Simulation summary

C40 NbSi₂ [P6₄22]
functional: PBEsol
remark: without LO-TO splitting
top zone-centre optical mode: 398 cm⁻¹

rhombohedral HfAl₂MgO₆ [R3], on the lattice of MgGa2HfO6
functional: MACE-MPA-0 (machine-learned potential)
remark: without LO-TO splitting
top zone-centre optical mode: 637 cm⁻¹

cubic RhPtFeGe [F4̄3m]
functional: PBEsol
remark: without LO-TO splitting
top zone-centre optical mode: 197 cm⁻¹

trigonal Bi₂CaO₆ [P3̄1m], -1% biaxial strain in the (0001) plane
functional: BLYP+D3(BJ)
remark: without LO-TO splitting
top zone-centre optical mode: 538 cm⁻¹